Ni8Al2As (space group Immm); r2SCAN; g(E_F): 0.57 per eV per atom
MnPdAuAl (space group F-43m); r2SCAN; g(E_F): 0.36 per eV per atom